DFT results

## AlN, silicon at the aluminum position adjacent to the aluminum vacancy, charge -1, spin 1/2, about C1 symmetry, nucleus: Al with 4 N at 1.86 to 1.89 Å, 1.88 Å from the atom with the most spin
r2SCAN on HSE06 geometries results
e²qQ/h of ²⁷Al: -4.19 MHz
N↑ − N↓ in the atom's Voronoi cell: 0.001 electrons

## α-Al2O3 (space group #167), carbon at the oxygen position adjacent to carbon at the oxygen position, charge 0, spin 1, about C1 symmetry, nucleus: Al with 5 O at 1.86 to 2.06 Å, 3.28 Å from the atom with the most spin
HSE06 results
e²qQ/h of ²⁷Al: -5.04 MHz
quadrupolar asymmetry parameter ηQ: 0.68
N↑ − N↓ in the atom's Voronoi cell: 0.058 electrons
spin-up minus spin-down s occupation in the atom's PAW sphere: 0.007 electrons
atomic p spin population ρp (PAW sphere): 0.015 electrons
d-orbital spin population in the atom's PAW sphere: 0.009 electrons